We ran r2SCAN+rVV10 on atomic Br adsorbed on a-HfO2 with 6.7 OH nm⁻² (coverage of 0.84 nm⁻²) (remark: the gap nearly closes, so it's sensitive to the cell and method; one small patch, and a learned potential made the glass) and found that its shortest bond from adsorbate Br to surface Hf is 2.76 Å.